Crystal	Space group	System	Theory	Remark	Result
decomposition of surface-bound CH<sub>2</sub>F<sub>2</sub> to surface-bound CHF<sub>2</sub> and hydrogen adatom on Ir(211)	-	-	r²SCAN+rVV10//rev-vdW-DF2	the same calculation in rev-vdW-DF2 missed its lab check	activation barrier relative to the adsorbed reactant 0.27 eV; TS energy vs. gas-phase reactant -0.14 eV
beta-Si<sub>3</sub>N<sub>4</sub>	No. 176	substitutional P impurity at the N site, charge +1, spin 1/2, on the N site with 3 Si at a mean 1.73 Å, about C3h symmetry, nucleus: P with 3 Si at 2.12 to 2.13 Å, part of the defect and with the most spin	HSE06 hybrid DFT	this charge is never the stable one; the isotropic part lacks core polarization	isotropic ³¹P hyperfine coupling constant 258 MHz; ³¹P dipolar HFC A<sub>dip</sub> (A∥ = A<sub>iso</sub> + 2A_dip) 264 MHz
Heusler ScNi<sub>2</sub>In	-	-	r²SCAN with spin–orbit coupling + Boltzmann transport	the same calculation in r2SCAN missed its lab check	phonon-limited electron mean free path at 295 K, calculated as ρλ divided by the phonon-limited resistivity 6.20 nm; current-weighted mean electron scattering length λ<sub>mfp</sub> at 295 K 6.85 nm
reaction AlCl(PH3)(g) + e⁻ → Al(PH3)(g) + Cl⁻(g)	-	-	B2GP-PLYP-D3(BJ)//ωB97X-D3(BJ)	not checked against measurements	thermodynamic threshold energy at 0 K 1.46 eV
adsorbate-free W(110)	-	surface W atom (bonded to 10 W, and to Al of the adsorbate; level with the adsorbate-free surface's top heavy atom; one of 3 alike) beside reacted AlEt3 (split into C2H5Al (on W) and 2 × C2H5 (on W)), surface concentration Γ = 0.88 nm⁻²	RPBE ΔSCF on r²SCAN+rVV10 geometries	its lab check passed, but had no case like this; other products may be lower	W 4f7/2 core-level binding energy relative to E<sub>F</sub> (calibrated against one experimental peak) 30.98 eV; ΔBE(W 4f7/2) vs. the substrate peak -0.41 eV
amorphous InGaZnO<sub>4</sub> quenched at 270 K/ps	-	O atom (bonded to 2 In, 1 Ga and 1 Zn; 2.46 Å from the defect) at an O vacancy holding one H (charge -1; as H on metal; the missing O was bonded to 2 In and 2 Zn; nearest metals Zn at 1.7 Å, Zn at 1.9 Å, In at 2.7 Å, In at 2.7 Å and Ga at 3.2 Å)	HSE06 on r²SCAN geometries	such values missed their lab check; a learned potential made the glass; metals trap two of the electrons, and in HSE06 such forms are almost never as stable as charge +1; includes a lasting rearrangement of the glass	NQCC C_Q for ¹⁷O 2.87 MHz
polar orthorhombic (Pca21) HfO2 with La on 12.5% of the cation sites and Mo on 6.25% of the cation sites	-	stress-free, one quasi-random Hf26La4Mo2O64 cell, uniform polarization reversal with oxygen crossing the cation planes, through Pbcm	r²SCAN+rVV10	this method missed its lab check; real films switch at far lower fields	forward intrinsic coercive field (maximum-slope estimate from the switching path) 17.2 MV/cm; E<sub>c</sub> (intrinsic, max. path slope, backward) 22.2 MV/cm
Bi atom adsorbed on divacancy-defective free-standing graphene	-	-	r²SCAN+rVV10	this method missed its lab check	binding energy at the most stable site, relative to the free atom (positive = bound) 3.17 eV; transition-state energy for penetration relative to the free atom -0.65 eV; E<sub>f</sub> at the lowest-energy site (μ_Bi = bulk Bi) -0.62 eV; E<sub>f</sub> of the penetration transition state (μ_Bi = bulk Bi) 1.89 eV; energy at the most stable site relative to an adatom on the pristine sheet -2.99 eV; transition-state energy of through-layer migration, adatom on the pristine layer as reference -0.48 eV
amorphous In-Ga-Zn-O (In:Ga:Zn = 1:1:2)	-	Ga atom (bonded to 4 O; 3.13 Å from the defect) at interstitial H (charge -1; as H on metal; nearest metals Zn at 1.7 Å, In at 1.9 Å, Zn at 2.3 Å, Zn at 2.9 Å and Ga at 3.1 Å)	LAK on r²SCAN geometries	such values missed their lab check; a learned potential made the glass; usually not the lowest form at this charge; includes a lasting rearrangement of the glass	⁷¹Ga quadrupole coupling C_Q (eQV_zz/h) 16.3 MHz
reaction 2 Co(iPr-dad)2(g) + 9 Al(N(CH3)2)3(g) → Co2Al9(s) + 14 CH3CHCH2(g) + 35 HCN(g) + 71/2 H2(g) + 9 CH4(g)	-	iPr-dad: 1,4-diisopropyl-1,4-diazabutadiene	RPBE//rev-vdW-DF2	this method missed its lab check, putting depositions too far uphill	ΔE<sub>rxn</sub> (electronic) 53.79 eV; reaction free energy at 200 °C with each gas at 1 bar -16.08 eV; reaction free energy at 300 °C with each gas at 1 bar -28.20 eV; reaction free energy at 400 °C with each gas at 1 bar -40.35 eV
clean ruthenium (0001) surface	-	full inhibitor layer of butylsilane (bound by SiH3(nBu) → SiC4H10* + H2), in-plane cell area 1.57 nm², areal density of 6.3 molecules/nm²	rev-vdW-DF2//r²SCAN+rVV10	r2SCAN+rVV10 missed its lab check on layers' densities and losses; some protons have moved	average reaction energy per molecule -2.13 eV; adsorption reaction energy of the weakest-bound molecule in the layer (negative = exothermic) -1.51 eV
AuAl2	Fm-3m	interstitial C, most stable site, C next to 4 Al and 1 Au, C taken from CH4 with release of H2	PBEsol on rescaled r²SCAN geometries	not checked against measurements	heat of solution without zero-point correction 4.62 eV; E<sub>sol</sub> incl. r2SCAN ZPE 4.07 eV
TiN (100), bare	-	reaction RuCp2 → C10H9Ru* + H* (by C-H scission, on the surface's metal atoms; RuCp2 = bis(cyclopentadienyl)ruthenium) at a full inhibitor layer of trimethoxy(propyl)silane (bound by Si(nPr)(OMe)3 → SiC5H13O2* + CH3O*; 1.7 per nm²), supercell area of 1.78 nm²	rev-vdW-DF2//r²SCAN+rVV10	not checked against measurements	E(adsorbed products) − E(separated reactants) 1.95 eV
OH-terminated a-HfO<sub>2</sub> (6.7 groups/nm²) following O–H* + Ru(C5H4C2H5)2(g) → O–Ru(C5H4C2H5)* + C5H5C2H5(g)	-	H2 adsorbed, supercell area of 1.19 nm²	r²SCAN+rVV10	one patch of a glass that a learned potential made; the adsorbed molecule has a nearly broken bond; the reference surface relaxed to a lower form	d(H_ads–Ru_surf), shortest 1.70 Å; increase in d(H-H) over its gas-phase value for the adsorbed molecule's most stretched H-H bond 20 %; net charge of the adsorbed molecule by Bader charge analysis -0.07 e
gaseous Ir(C5Me5)(C2H4)	-	name: (ethylene)(pentamethylcyclopentadienyl)iridium	B2GP-PLYP-D3(BJ)//ωB97X-D3(BJ)	not checked against measurements	VIE 6.53 eV; ionization energy (adiabatic) 6.10 eV; E(neutral) − E(anion) with both at the neutral equilibrium geometry 0.30 eV; AEA 0.57 eV; VDE of the anion 0.75 eV
clean Ru(0001) surface versus an a-HfO<sub>2</sub> surface with 6.7 OH groups per nm²	-	initial uptake of (cyclopentadienyl)tris(dimethylamido)hafnium with no inhibitor, under 10 Pa of precursor	transition-state theory on rev-vdW-DF2//r²SCAN+rVV10 (no better than guessing on published processes)	this method missed its lab check on sticking probabilities; first steps on ideal surfaces, not a film's selectivity; one patch of a glass that a learned potential made; this approach missed its lab check on selectivity; uptake on Ru(0001) may be too high	base-10 logarithm of the uptake rate on Ru(0001) relative to HfO<sub>2</sub> at 150 °C 0.0; base-10 logarithm of the uptake rate on Ru(0001) relative to HfO<sub>2</sub> at 250 °C 0.0; base-10 logarithm of the uptake rate on Ru(0001) relative to HfO<sub>2</sub> at 350 °C 0.3
amorphous HfO<sub>2</sub> film on amorphous InGaZnO<sub>4</sub>	-	model's 11 In atoms bonded to six O in the amorphous InGaZnO4 in a stack	PBEsol on HSE06 geometries	atoms' shifts narrowly missed their lab check; one small model of the interface	mean initial-state In 3d BE shift vs. the mean line inside the a-InGaZnO<sub>4</sub> -0.08 eV; minimum initial-state In 3d core-level shift relative to the mean line inside the amorphous InGaZnO<sub>4</sub> -0.28 eV; maximum initial-state In 3d XPS chemical shift, measured from the mean peak position inside the amorphous InGaZnO<sub>4</sub> 0.08 eV
RhB	P63/mmc	r2SCAN structure	HSE06 hybrid DFT	-	⟨v<sub>F</sub>⟩ 9.86 ×10⁵ m/s
fluorine incorporated in place of oxygen in an amorphous In-Ga-O network (In-to-Ga ratio of 2 to 1)	-	O site with Ga–O = 1.90 Å and In–O = 2.03, 2.18 Å before defect formation	DD-PBE0	a learned potential made the glass; not checked against measurements; one site in one model; includes a lasting rearrangement of the glass	trap depth E<sub>c</sub> − E<sub>t</sub> (+/-) -0.58 eV
initially bare cubic TaN(100), after replacing 1.3 N per nm² by O	-	reaction N(surface) + 1/2 O2(g) → O(surface) + 1/2 N2(g), cell area 0.77 nm²	r²SCAN+rVV10	not checked against measurements; a rebuilt layer, which a real surface needn't reach; r2SCAN+rVV10's magnetism here may be an artefact; the starting surface has a lower form	mean energy change of the reaction on going from zero to this coverage -2.82 eV
Ti(0001) with 0.8 I/nm² on the terrace	-	etch step *TiI2 + *I → TiI3(g) (the Ti is an adatom, and takes I from the terrace), cell area 1.19 nm²	r²SCAN+rVV10	not checked against measurements; a higher saddle may lie on the way; r2SCAN+rVV10's magnetism here may be an artefact	reaction barrier 0.08 eV
α-AlF<sub>3</sub>	No. 167	interstitial Mo	DD-RSH-CAM	a lower state may be missing; less sure for a partly filled d or f shell; the host's gap may be too wide; this method missed its lab check	trap level E<sub>t</sub> − E<sub>v</sub> (0/-) 11.93 eV; trap depth E<sub>c</sub> − E<sub>t</sub> (0/-) 3.58 eV; trap level E<sub>t</sub> − E<sub>v</sub> (-/3-) 13.78 eV; trap depth E<sub>c</sub> − E<sub>t</sub> (-/3-) 1.74 eV
wurtzite GaN	No. 186	complex formed by interstitial H and interstitial F, charge 0, atom: N with 1 H at 1.01 Å, 3 Ga at 1.89 to 1.97 Å and 1 F at 2.31 Å, 1.0 Å from the defect	r2SCAN meta-GGA	-	ground-state q<sub>Bader</sub>(N) -1.44 e; Bader charge difference Δq of N (defective minus pristine crystal) 0.17 e
reaction [Ru(H<sub>2</sub>O)<sub>6</sub>]³⁺ + C<sub>4</sub>H<sub>4</sub>O<sub>4</sub>²⁻ ⇌ [Ru(C<sub>4</sub>H<sub>5</sub>O<sub>4</sub>)(OH)(H<sub>2</sub>O)<sub>4</sub>]⁺ + H<sub>2</sub>O in aqueous solution	-	ligand, in any protonation state: succinate	r²SCAN-D4/SMD//B3LYP-D4 with 12 explicit outer waters	the same calculation in ωB97M-V/SMD missed its lab check; the method's mean absolute error on like measurements is 1.9 log units	lg K for complex formation at 25 °C 8.1
the gas-phase ligand exchange TiF4 + Zn(C2H5)2 → Ti(C2H5)F3 + Zn(C2H5)F	-	-	transition-state theory with Eckart tunneling on PW6B95-D3(BJ)//ωB97X-D3(BJ)	not checked against measurements	log10 k at 100 °C (high-pressure limit, k in cm³ molecule⁻¹ s⁻¹) -17.2; log10 k at 200 °C (high-pressure limit, k in cm³ molecule⁻¹ s⁻¹) -16.6; log10 k at 300 °C (high-pressure limit, k in cm³ molecule⁻¹ s⁻¹) -16.3; log10 k at 400 °C (high-pressure limit, k in cm³ molecule⁻¹ s⁻¹) -16.1
an isolated pair of neutral H and Cu atoms	-	lowest electronic state found, the interaction energy over the bare nuclei's repulsion	scalar-relativistic r²SCAN	not checked against measurements	ratio of the interatomic potential to the unscreened nuclear Coulomb repulsion at 0.05 Å 0.688; ratio of the interatomic potential to the unscreened nuclear Coulomb repulsion at 0.07 Å 0.606; ratio of the interatomic potential to the unscreened nuclear Coulomb repulsion at 0.1 Å 0.510; ratio of the interatomic potential to the unscreened nuclear Coulomb repulsion at 0.125 Å 0.448; ratio of the interatomic potential to the unscreened nuclear Coulomb repulsion at 0.15 Å 0.396; ratio of the interatomic potential to the unscreened nuclear Coulomb repulsion at 0.2 Å 0.309
SiCl4 adsorbed on fluorinated hexagonal La2O3(0001), with 15.0 F per nm²	-	molecular adsorbate, areal density 0.83 nm⁻²	r²SCAN+rVV10	one of several forms of this termination; the surface is metastable, as it has a lower form	total Bader charge summed over the adsorbate atoms, net of nuclear charge 0.05 e; vacuum-level change caused by the adsorbate -0.29 eV
isolated slab with 4 metal-atom layers built from bulk P42/nmc ZrO<sub>2</sub> in the (112) orientation	-	indices based on a 3.6 × 3.6 × 5.2 Å unit cell, bare surfaces	r²SCAN+rVV10	not checked against measurements; the film left that phase as it relaxed, and what it became depends on the search	avg. cation Bader charge, cation layer no. 1 from surface, avg. of both faces 2.60 e; avg. cation Bader charge, cation layer no. 2 from surface, avg. of both faces 2.63 e
Si in-diffusion saddle point at the (110)-oriented Ta surface	-	1.6 Si atoms/nm², between its most stable site on the surface and that 2.15 to 4.3 Å deep	rev-vdW-DF2	the saddle leads to a state with a displaced host atom	largest shift in a host atom's position 0.69 Å; lattice distortion energy of the host 3.64 eV
Cu<sub>2</sub>O(100) with 5.6 bridging OH/nm² (model of native copper oxide)	-	reaction RuO4 → RuO3* + O*, 1.43 nm² surface unit cell, gas-phase pressure of 10 Pa	transition-state theory on rev-vdW-DF2//r²SCAN+rVV10	this method missed its lab check on sticking probabilities; a lower path may exist; a spin crossing wasn't calculated; a structure isn't fully relaxed; an electron probably moves on adsorption; its electronic state is in doubt; with estimated vibrations	log10 of the first-order rate constant for reaction of the adsorbed species, in s⁻¹, at 250 °C 2.1
isolated S⁰–Pt⁰ atom pair	-	lowest-lying state found, taken as positive with the positive pole at Pt	scalar-relativistic r²SCAN	-	net electric dipole at a pair distance of 1.3 Å 0.83 D; net electric dipole at a pair distance of 1.4 Å 1.00 D; net electric dipole at a pair distance of 1.5 Å 1.08 D; net electric dipole at a pair distance of 1.6 Å 1.14 D; net electric dipole at a pair distance of 1.8 Å 1.26 D; net electric dipole at a pair distance of 2 Å 1.45 D
halite-type GaN with indium replacing 8.33% of the host cations	-	cell and ions relaxed to zero stress, single Ga<sub>44</sub>In<sub>4</sub>N<sub>48</sub> SQS cell	DFT-LDA	the same calculation in r2SCAN+rVV10 missed its lab check	energy difference from the wurtzite phase, E − E<sub>wurtzite</sub> 851.1 meV per formula unit